An In atom (with a share of the trapped electrons; neighbours O at 2.14, 2.18, 2.22 and 2.47 Å; nearest metal In at 2.93 Å; 1.75 Å from the defect) at an O vacancy (charge 0; the missing O was bonded to 2 In and 1 Zn; nearest metals In at 1.6 Å, In at 1.7 Å, Zn at 2.2 Å, Ga at 3.2 Å and Zn at 3.3 Å) in low-density a-InGaZnO4 (ρ = 5.24 g/cm³) was studied in r2SCAN ΔSCF (remark: not checked against measurements; a learned potential made the glass), where its indium 3d core-level binding energy minus its mean value in the film without defects equals -0.28 eV.